compound	case	theory	remark	result
amorphous SiO2 with 4.1 OH per nm²	reaction O-H* + CoCp2 → O-Co(C5H5)* + CpH (CoCp2 = bis(cyclopentadienyl)cobalt), 1.45 nm² cell	rev-vdW-DF2//r2SCAN+rVV10	not checked against measurements; one patch of a glass that a learned potential made; other bonds change too; the slab has a lower form	reaction energy with the products still adsorbed, referenced to the separated reactants -0.50 eV
Si(100)-(2×1) surface with every surface dimer terminated by one H per atom	etch step (*Si)2Si(OH)2 + H2O2(g) → (*Si)Si(OH)3 + *Si(OH) (H2O2 breaking the Si-Si back bond; once the site has reacted with 1 H2O), 1.18 nm² slab cell	RPBE//r2SCAN+rVV10	not checked against measurements	reaction energy referenced to the separated reactants -3.78 eV